Simulation summary

BeSb₂ (No. 15) by HSE06 => calculated band gap 0.64 eV
Ti10C9N (P4/m) by r2SCAN => calculated band gap 0.00 eV
trirutile Al₂TeO₆ by HSE06 => calculated band gap 4.36 eV
KLi₂Zr₃Rh₂Pt₂Bi₃Te₂ (No. 115) by HSE06 => calculated band gap 0.07 eV
Na₄Ga₃Ge₃O₁₂(OH) (No. 173) by r2SCAN => calculated band gap 2.49 eV
Cu₇CoW₈O₃₂ (No. 1) by HSE06 => calculated band gap 2.81 eV
Zr₂TeO₆ (No. 14) by r2SCAN => calculated band gap 3.57 eV
Ba₂ThTiO₆ (No. 148) by HSE06 => calculated band gap 4.46 eV